DFT-PBEsol predicts that a (100)-cut slab of Pd<sub>7</sub>ScGe<sub>2</sub> (~8 Å thick, indexed on the ordered crystal's axes, outermost Pd replaced by Pt) has a mean distance to the nearest neighbour of 2.520 Å, a height between the outermost atoms of 6.402 Å and a distance from a replaced site to the nearest atom of the rest of the film of 2.457 Å. DFT-PBEsol gives a (100)-oriented surface of FeScSi [P4/nmm, no. 129] (film 5.8 angstroms in thickness) a mean distance to the nearest neighbour of 2.366 Å, a distance between the film's outermost nuclei of 4.003 Å and a shortest distance between two atoms of 2.250 Å. DFT-PBEsol predicts that a (10-11)-oriented surface of Ce<sub>2</sub>SeF<sub>4</sub> [R-3m, no. 166] (film 3.5 angstroms in thickness) has a mean distance to the nearest neighbour of 2.263 Å, a distance between the film's outermost nuclei of 5.234 Å and a shortest distance between two atoms of 2.014 Å. DFT-PBEsol predicts that a (100)-oriented surface of Ni<sub>3</sub>Mn [I4/mmm, no. 139] (film 5.3 angstroms in thickness) has a mean distance to the nearest neighbour of 2.430 Å, a distance between the film's outermost nuclei of 3.617 Å and a shortest distance between two atoms of 2.403 Å. HSE06+D3 gives a two-dimensional crystal of Pt<sub>3</sub>SnS<sub>2</sub>Se<sub>6</sub> [Pm, no. 6] (layer count 2) a mean distance to the nearest neighbour of 2.463 Å, a height between the outermost atoms of 8.935 Å and a mean spacing of the layers of 5.753 Å. DFT (r2SCAN) predicts that the (10-10) surface of BaTiBi3 [P63/mmc] (6.5 Å film) has a mean distance to the nearest neighbour of 3.055 Å, a distance between the film's outermost nuclei of 4.798 Å and a shortest distance between two atoms of 2.883 Å. DFT (r2SCAN) gives a (100)-oriented surface of PtWNb<sub>6</sub> [I4/mmm, no. 139] (film 6.9 angstroms in thickness) a mean distance to the nearest neighbour of 2.748 Å, a distance between the film's outermost nuclei of 4.693 Å and a shortest distance between two atoms of 2.685 Å. hybrid DFT (HSE06) predicts that the (11-20) surface of Sr2AsI [R-3m] (9.1 Å film) has a mean distance to the nearest neighbour of 3.089 Å, a distance between the film's outermost nuclei of 6.878 Å and a shortest distance between two atoms of 2.965 Å. DFT (r2SCAN) predicts that a (110)-oriented surface of GaAgScLa [F-43m, no. 216] (film 10.1 angstroms in thickness) has a mean distance to the nearest neighbour of 2.945 Å, a distance between the film's outermost nuclei of 8.431 Å and a shortest distance between two atoms of 2.818 Å. DFT (r2SCAN) predicts that the (110) surface of VRh8 [I4/mmm] (11.3 Å film) has a mean distance to the nearest neighbour of 2.602 Å, a distance between the film's outermost nuclei of 9.289 Å and a shortest distance between two atoms of 2.572 Å. DFT (r2SCAN) gives the (110) surface of YAl [Pm-3m] (12.6 Å film) a mean distance to the nearest neighbour of 3.107 Å, a distance between the film's outermost nuclei of 10.43 Å and a shortest distance between two atoms of 3.068 Å. DFT (r2SCAN) predicts that the (11-20) surface of Sc4ZnC2Bi [P-6m2] (5.0 Å film) has a mean distance to the nearest neighbour of 2.319 Å, a distance between the film's outermost nuclei of 4.218 Å and a shortest distance between two atoms of 2.111 Å. DFT (r2SCAN) predicts that a (010)-oriented surface of Sc<sub>6</sub>SiS<sub>5</sub> [C2/m, no. 12] (film 5.5 angstroms in thickness) has a mean distance to the nearest neighbour of 2.560 Å, a distance between the film's outermost nuclei of 3.801 Å and a shortest distance between two atoms of 2.476 Å. DFT (r2SCAN) gives a (010)-oriented surface of Al<sub>4</sub>CuNi<sub>4</sub>Pt [Amm2, no. 38] (film 3.8 angstroms in thickness) a mean distance to the nearest neighbour of 2.471 Å, a distance between the film's outermost nuclei of 2.225 Å and a shortest distance between two atoms of 2.409 Å. DFT (r2SCAN) predicts that the (11-20) surface of MgGa [P-6m2] (6.3 Å film) has a mean distance to the nearest neighbour of 2.759 Å, a distance between the film's outermost nuclei of 4.613 Å and a shortest distance between two atoms of 2.726 Å. DFT (r2SCAN) predicts that a (101)-oriented surface of Ga<sub>2</sub>Nb<sub>2</sub>Ti [P4/mbm, no. 127] (film 12.4 angstroms in thickness) has a mean distance to the nearest neighbour of 2.596 Å, a distance between the film's outermost nuclei of 11.53 Å and a shortest distance between two atoms of 2.486 Å. hybrid DFT (HSE06) gives a (110)-oriented surface of TlKCl<sub>2</sub> [Fm-3m, no. 225] (film 10.6 angstroms in thickness) a mean distance to the nearest neighbour of 3.177 Å, a distance between the film's outermost nuclei of 8.169 Å and a shortest distance between two atoms of 3.120 Å. DFT-PBEsol predicts that a (010)-oriented surface of Bi<sub>3</sub>SeS<sub>3</sub> [P2<sub>1</sub>/m, no. 11] (film 5.7 angstroms in thickness) has a mean distance to the nearest neighbour of 2.581 Å, a distance between the film's outermost nuclei of 4.095 Å and a shortest distance between two atoms of 2.446 Å. DFT (r2SCAN) gives a (010)-oriented surface of Cu<sub>5</sub>Ag [Cmmm, no. 65] (film 10.9 angstroms in thickness) a mean distance to the nearest neighbour of 2.568 Å, a distance between the film's outermost nuclei of 9.196 Å and a shortest distance between two atoms of 2.514 Å. DFT-PBEsol predicts that a (100)-oriented surface of Cr<sub>2</sub>As [P4/nmm, no. 129] (film 7.0 angstroms in thickness) has a mean distance to the nearest neighbour of 2.361 Å, a distance between the film's outermost nuclei of 5.785 Å and a shortest distance between two atoms of 2.249 Å. DFT (r2SCAN) predicts that a (100)-oriented surface of double perovskite OsCuSr<sub>2</sub>O<sub>6</sub> (film 10.7 angstroms in thickness) has a mean distance to the nearest neighbour of 1.980 Å, a distance between the film's outermost nuclei of 11.12 Å and a shortest distance between two atoms of 1.712 Å. DFT (r2SCAN) gives a (10-10)-oriented surface of Zn<sub>2</sub>AgAu<sub>2</sub>Sr [P-3m1, no. 164] (film 15.4 angstroms in thickness) a mean distance to the nearest neighbour of 2.711 Å, a distance between the film's outermost nuclei of 13.97 Å and a shortest distance between two atoms of 2.554 Å. r2SCAN+D3(BJ) gives a two-dimensional crystal of Ge<sub>3</sub>As<sub>2</sub>P [C2/m, no. 12] (layer count 2) a mean distance to the nearest neighbour of 2.390 Å, a height between the outermost atoms of 11.59 Å and a mean spacing of the layers of 6.787 Å. hybrid DFT (HSE06) predicts that a (010)-oriented surface of ZrTl<sub>2</sub>Se<sub>3</sub> [P2<sub>1</sub>/m, no. 11] (film 6.0 angstroms in thickness) has a mean distance to the nearest neighbour of 2.671 Å, a distance between the film's outermost nuclei of 7.315 Å and a shortest distance between two atoms of 2.431 Å.